According to PBEsol, at 300 K with vibrations, CrB-type HfAl has an atomic volume at room temperature with phonon contributions (PBEsol) of 18.66 Å^3/atom.
According to r2SCAN, As2 Cu1 Ni1 Sr1 (I4̄m2) has a bulk resistivity at room temperature of 35 μΩ-cm.
According to r2SCAN, NaTl-type LiZn has a magnetic moment per atom of 0.0 Bohr magnetons per atom.
At the r2SCAN level, F4 Tl2 Zn1 (I4/mmm) shows a density ρ of 7.79 g/cc, a signed distance to the hull of all other phases (positive above) of -2 meV per atom and an atomization energy per atom of 3.53 eV atom⁻¹.
According to r2SCAN, barium borate (C2/c) has a static εr of 7. In the lab, BaB2O4 (β, R3c) shows a static permittivity of 6.7 (single crystal, in the basal plane, unclamped).
According to r2SCAN with independent particles and HSE06's gap, Be1 Na2 P2 Rb2 (R3̄m) (gap: HSE06, wavelength: 589, thickness: 500) has an IPA optical dielectric constant of 4.87.
According to r2SCAN+rVV10, In5 Li1 Te8 (P4̄2m) has an enthalpy of formation of -0.5 eV atom⁻¹.
At the PBEsol level, Au2 Sb4 Te3 (P3̄m1) (wavelength: 633, thickness: 10) shows a smallest eigenvalue of the plasma frequency tensor of 5.93 eV, a median-to-maximum ratio of the plasma frequencies along the three principal axes of 0.87, a reflectance R at λ = 633 nm of 88 %, a plasmonic figure of merit −ε′/ε″ at 633 nm of 2.31, a perceptual lightness L* of 95 and an a* (CIE 1976 L*a*b*) of 0.00.